Simulation summary

According to r²SCAN, W in an interstitial position (W_i) in zinc-blende BN (zero net charge) has a shortest W–N interatomic distance of 2.06 Å, a W–N stretching force constant for the nearest N atom of 19.5 eV/Å², an interatomic distance r(W–N) to the 2nd through 3rd closest N atoms of 2.06 Å, a bond-stretching force constant between tungsten and each of its 2nd to 3rd closest nitrogen atoms of 18.0 eV/Å², an interatomic distance r between W and its 4th–6th closest N atoms of 2.08 Å and a k_stretch(W–N) for the 4th–6th nearest N of 18.2 eV/Å².